Computed values

* α-cristobalite SiO2(101) with 2.4 OSiMe3 and 2.4 OH per nm², O atom (in a molecule with no bond to the surface; bonded to H and S; donating an H bond to O) of intact adsorbed MeSO3H, coverage 0.61 per nm²: r²SCAN ΔSCF on r²SCAN+rVV10 geometries (remark: its lab check passed, but had no case like this; one of several forms of this termination) O 1s core ionization energy (relative to the vacuum level of the surface with no adsorbate, calibrated using one experimental peak) 538.50 eV, O 1s core-level shift with respect to the substrate line 1.23 eV, initial-state O 1s chemical shift referenced to the substrate signal 1.15 eV, final-state term of ΔEB(O 1s) relative to the substrate peak 0.08 eV
* clean amorphous HfO2 surface, O atom (in C2H3O2; bonded to C, and to Hf of the surface) of reacted acetic acid (split into C2H3O2 (on Hf) and H (on O)), at a coverage of 0.84/nm²: PBEsol ΔSCF on r²SCAN+rVV10 geometries (remark: its lab check passed, but had no case like this; one small patch, and a learned potential made the glass; other products may be lower) O 1s core ionization energy (relative to the vacuum level of the surface with no adsorbate, calibrated using one experimental peak) 537.18 eV, O 1s core-level shift with respect to the substrate line 1.40 eV